Calculated properties

compound & symmetry & system & method & remark & result \\
\hline
gaseous TiCl4(py) & - & name: tetrachloro(pyridine)titanium & binary-encounter-Bethe (BEB) theory on Hartree-Fock orbitals with an ωB97M-V threshold & not checked against measurements & total electron-impact ionization cross section at 100 eV 25.4 Å²; total electron-impact ionization cross section at 200 eV 20.2 Å²; total electron-impact ionization cross section at 500 eV 11.9 Å²; total electron-impact ionization cross section at 1000 eV 7.20 Å² \\
bare monoclinic ZrO2(001) & - & ordered monolayer of the sulfonic acid C12H26O3S (R-SO3H → RSO3* + H*, R = dodecyl, H* on a surface anion) & BEEF-vdW on rev-vdW-DF2 geometries & this kind of calculation missed its lab check; at one density or more, includes a rearrangement of the surface & packing density with the lowest energy per molecule (out of 2.48 and 3.73) 2.48 molecules/nm² \\
thermal ALD of W on W(110) from WOF4, then N2H4 & - & doses: 10 Pa for 2 s then 100 Pa for 10 s, with 5 s purges & a mean-field microkinetic model on rev-vdW-DF2 (worse than guessing on published processes) & this model missed its lab check; saturation is unsure, as dense layers rebuild the surface; no growth of W; that may be false, as this functional puts deposition too far uphill & net W growth per cycle (400 °C) 0.0092 atoms/nm² \\
reaction Mo((CH3)3CN)2(N(CH3)2)2* → Mo((CH3)3CN)(N(CH3)2)2* + (CH3)3CN* on Si-terminated Mo3Si(110) & - & - & optB88-vdW//rev-vdW-DF2 & this method puts whole depositions too far uphill & reaction energy (each species adsorbed separately) -0.58 eV \\
Mn at the coincidence interface of Ru(0001) with bcc Ta(110) & - & solute coverage 1 atom per 0.76 nm², 6:5 coincidence cell, 19.5° rotation, Ta strained 0.2% and -1.8% & DFT-r2SCAN & not checked against measurements; an idealized interface, with no sites tried inside the Ta; the conductor would break within itself first & free-surface segregation energy from a substitutional site in bulk Ru (negative if bound) (solute on the Ta fracture surface) 0.03 eV \\
single Ir adatom at a close-packed step on vicinal Pt(100) & - & - & transition-state theory on r2SCAN+rVV10 & this method missed its lab check on barriers; the adatom is metastable, as it's lower once it enters or rearranges the surface; functionals disagree on its spin & rate per path of hopping along the step's foot (25 °C) 0.00014 s⁻¹; rate per path of hopping along the step's foot (100 °C) 0.28 s⁻¹; rate per path of hopping along the step's foot (250 °C) 1600 s⁻¹; rate per path of hopping along the step's foot (400 °C) 200000 s⁻¹ \\
a 5-atom Mg cluster on bare TiN(100) & - & lowest flat-lying form & r2SCAN+rVV10 & the flat form may be barely stable, or a saddle & shortest Mg-Mg distance within the cluster 2.95 Å; shortest distance to a surface N atom 2.14 Å; net Hirshfeld spin moment on the cluster 0.4 μB; adhesion energy against the free cluster frozen in this shape (positive if bound) 6.37 eV \\
bare bixbyite In2O3(111) & - & surface O atom (bonded to N of the adsorbate; 1.7 Å above the adsorbate-free surface's top heavy atom) beside reacted NF3 (split into NO (with O from the slab, on O) and 3 × F (on In)), coverage 0.56 per nm² & PBEsol ΔSCF on r2SCAN+rVV10 geometries & its lab check passed, but had no case like this; other products may be lower; less sure, as electrons probably drifted into a level that the hole pulls down & core-level O 1s binding energy (from the vacuum level of the adsorbate-free surface, calibrated to one measured line) 538.76 eV; core-level O 1s binding-energy shift (relative to the substrate's own line) 3.65 eV \\
a single Ti adatom on monolayer 1T-ZrS2 & - & - & r2SCAN+rVV10 & this method missed its lab check on barriers; may depend on the cell and k-mesh & hopping diffusion barrier in the easiest direction 1.142 eV \\
aqueous reaction of HF2⁻ and NH4⁺ with Si(NH2)2F-NHSiH3 (a model cluster for Si3N4) that breaks the Si–N bond & - & reactants plus 3 explicit H2O, preformed etchant complex conc. 1 M, associative mechanism & LC-ωPBE-D3(BJ)/SMD//B3LYP-D4 & this method missed its lab check & Gibbs energy of the reactant complex relative to the separated reactants (25 °C) 19.9 kJ/mol; Gibbs energy of the second intermediate relative to the separated reactants (adduct, 25 °C) -24.8 kJ/mol; Gibbs energy of the third transition state relative to the separated reactants (Si-O forms, 25 °C) -6.7 kJ/mol; Gibbs energy of the third intermediate relative to the separated reactants (adduct, 25 °C) -53.0 kJ/mol \\
amorphous In-Ga oxide (In:Ga = 2:1) & - & O atom (bonded to 4 In; 3.82 Å from the defect) at interstitial H (charge +1; as a hydroxyl; nearest metals In at 2.5 Å, In at 2.5 Å, In at 2.6 Å, In at 2.9 Å and Ga at 3.0 Å) & LAK on r2SCAN geometries & such values missed their lab check; a learned potential made the glass & quadrupole coupling C_Q of ¹⁷O 4.39 MHz \\
diamond cubic Si & Fd-3m & Pt on Si's site next to S on Si's site, charge +1, spin 1/2, about C1 symmetry, nucleus: Si with 3 Si at 2.34 to 2.37 Å and 1 Pt at 2.35 Å, 2.35 Å from the atom with the most spin & r2SCAN on HSE06 geometries & - & net spin on the atom (in its Voronoi cell) 0.188 electrons \\
O-vacancy defect in low-density a-InGaZnO4 (5.24 g cm⁻³) & - & average over sites & HISS & a learned potential made the glass; not checked against measurements & transition level below conduction band (+2/0) 0.47 eV \\
Sr substituting for Hf at a (011)-oriented head-to-tail 90° domain wall in ferroelectric orthorhombic HfO2 (Pca21) & - & twin domains related by (a,c,b), b and c interchanged, defect charge -2, site (0, 0, 0) of the nonpolar parent cell, 74 Å² of wall per defect & HSE06 on r2SCAN+rVV10 geometries & not checked against measurements; the periodic cell distorts the wall's potential step; the wall slides freely from some places; the wall is held partway through a step, so it depends on the defects' spacing; uncorrected for its images' field, which can attract the wall & binding energy to the wall (positive if they attract) 0.189 eV \\
4H-SiC & - & carbon-on-silicon antisite defect next to interstitial carbon (C_Si–C_i), 4H polytype, charge +1, spin 1/2, on the quasi-cubic site of Si, about Cs symmetry, nucleus: C with 1 C at 1.47 Å and 3 Si at 1.92 to 2.04 Å, 2.41 Å from the atom with the most spin & DFT-HSE06 & - & isotropic ¹³C hyperfine coupling a 32.4 MHz; axial ¹³C hyperfine coupling b (A∥ = a + 2b) 2.56 MHz; net spin on the atom (in its Voronoi cell) 0.022 electrons; net s spin on the atom (in its PAW sphere) 0.005 electrons; net p spin on the atom (in its PAW sphere) 0.011 electrons \\
TiO2(110) (rutile, clean surface) & - & Cl atom (in Cl3Si; bonded to Si, and to Ti of the surface; Cl-Si 2.18 Å, Cl-surface Ti 2.66 Å) of the adsorbed product of the step Si2Cl6 → SiCl3* + SiCl3* (SiCl3 = trichlorosilyl), adsorbed at an areal density of 0.87/nm² & r2SCAN ΔSCF on r2SCAN+rVV10 geometries & its lab check passed, but had no case like this; the product may have lower forms & core-level Cl 2p3/2 binding energy (from the vacuum level of the adsorbate-free surface, calibrated to one measured line) 204.71 eV \\